α-quartz SiO2(0001) with 9.7 F per nm², etch step (*O)2SiF2 + HF(g) + NH3(g) → (*O)SiF3 + *OH + NH3(g) (HF breaking the Si-O back bond, with NH3 as the proton's relay), 1.44 nm² cell | HSE06-D3(BJ)//r²SCAN+rVV10 (remark: r2SCAN+rVV10 missed its lab check on barriers; a barrierless path may exist; a higher saddle may lie on the way; the saddle covers only a later part of the step; the saddle covers only part of the step) | reverse barrier (from the adsorbed products): 0.12 eV
mono-H-terminated Ge(100)-(2×1) (one H bonded to each dimer atom), etch step Br(g) → Br (on its neighbour Ge), with none of the surface's bonds parted (the first reaction of Br• near the Ge-Ge back bond of (*Ge)GeBr3; once the site has reacted with 2 HBr), 1.28 nm² cell | rev-vdW-DF2//r²SCAN+rVV10 (remark: r2SCAN+rVV10 missed its lab check on barriers; a barrierless path may exist; a lower path may exist; another bond may react more easily; its electronic state is in doubt; semilocal DFT tends to lower or remove radicals' barriers; the etchant has already bound at the start; the saddle covers only part of the step; the saddle may be that of another motion) | reverse barrier: 0.08 eV